Computed values

r2SCAN+rVV10 run on CsLiNpBr5 in P-1 finished: hole effective mass at 14° from the a* axis = 13 m_0, hole effective mass at 9° from the b axis = 50 m_0
r2SCAN+rVV10 run on CoSc6Br10 in P-1 finished: hole effective mass at 17° from the b axis = 5.0 m_0, hole mass along an axis tilted 15° from [10−1] = 8.9 m_0, hole mass along an axis tilted 22° from [111] = 17 m_0
r2SCAN meta-GGA run on KScSiS4 in P2_1 finished: m*h,b = 1.2 m_0, hole mass along an axis tilted 9° from [10−1] = 2.5 m_0, hole mass along an axis tilted 10° from [101] = 7.5 m_0
r2SCAN meta-GGA run on MoO3 in P-1 finished: hole effective mass at 3° from the b axis = 1.4 m_0, hole effective mass at 3° from the a* axis = 3.3 m_0
r2SCAN+rVV10 run on C4H5O3F3 in P-1 finished: m* of holes at 11° from the a-axis = 2.1 m_0, hole effective mass at 10° from the normal to the ac plane = 9.2 m_0, valence-band hole effective mass at an angle of 3° to c = 21 m_0
r2SCAN+rVV10 run on C10H8N4 in P-1 finished: hole mass along an axis tilted 20° from [11−1] = 3.0 m_0, hole mass along an axis tilted 17° from [011] = 8.3 m_0
r2SCAN+rVV10 run on C6H16Cl2GeP2 in C2/c finished: m*h,b = 4.1 m_0, hole effective mass at 8° from the a* axis = 6.5 m_0, valence-band hole effective mass at an angle of 8° to c = 20 m_0
r2SCAN meta-GGA run on AuCm3O6 in P-1 finished: hole effective mass at 3° from the normal to the ac plane = 2.1 m_0, hole mass along an axis tilted 4° from [101] = 6.2 m_0, m* of holes at 21° from the a-axis = 36 m_0
r2SCAN+U run on Sr2YCu2CoO7 in Ima2 finished: m*h,b = 0.35 m_0, hole effective mass along [001] = 0.47 m_0
r2SCAN+rVV10 run on Cs4Ge3Br10 in I4/mmm finished: mh* (ab plane) = 0.092 m_0
r2SCAN+rVV10 run on C12H24CdCl6N4O2 in P-1 finished: m* of holes at 16° from the a-axis = 9.9 m_0, hole mass along an axis tilted 23° from [1−10] = 29 m_0, effective hole mass along a direction tilted 15° from the normal to the a–b plane = 42 m_0
r2SCAN+rVV10 run on Cs2KInI4 in P2/m finished: m* of holes at 4° from the a-axis = 1.6 m_0, m*h,b = 2.5 m_0, effective hole mass along a direction tilted 4° from the normal to the a–b plane = 4.1 m_0
r2SCAN meta-GGA run on MnGe2Te2F2 in P-4m2 finished: mh* (ab plane) = 0.25 m_0
r2SCAN+rVV10 run on K2Sn2S5 in C2/c finished: valence-band hole effective mass at an angle of 11° to c = 0.60 m_0, hole effective mass at 11° from the a* axis = 3.7 m_0, m*h,b = 5.5 m_0
r2SCAN meta-GGA run on SrSnTeO6 in P-31c finished: mh* (ab plane) = 8.3 m_0, hole effective mass along [001] = 3.9 m_0
r2SCAN+rVV10 run on OsC4O4Cl2 in P42/mnm finished: mh* (ab plane) = 2.7 m_0
r2SCAN meta-GGA run on PmPdSbO6 in P-31c finished: mh* (ab plane) = 6.0 m_0, hole effective mass along [001] = 3.5 m_0
r2SCAN+U run on LiMnScF6 in P-31c finished: mh* (ab plane) = 45 m_0
r2SCAN+rVV10 run on C10H8MnN14 in P-1 finished: hole effective mass along [100] = 23 m_0
r2SCAN meta-GGA run on CsBaPO4 in P2_1/m finished: m*h,b = 4.9 m_0, hole mass along an axis tilted 4° from [101] = 20 m_0
r2SCAN+U+rVV10 run on MgFe2Cl8 in C2/m finished: m*h,b = 2.7 m_0, hole effective mass mh* normal to the (001) plane = 7.1 m_0, hole effective mass along [100] = 42 m_0
r2SCAN+U run on Ba3Cr2ZrO9 in C2 finished: m*h,b = 2.4 m_0, hole mass along an axis tilted 15° from [10−1] = 8.5 m_0
r2SCAN+rVV10 run on K3ICl2 in P-3m1 finished: mh* (ab plane) = 1.6 m_0
r2SCAN+rVV10 run on K6IBr5 in C2/m finished: hole mass along an axis tilted 9° from [101] = 4.3 m_0, hole mass along an axis tilted 9° from [10−1] = 7.8 m_0, m*h,b = 8.1 m_0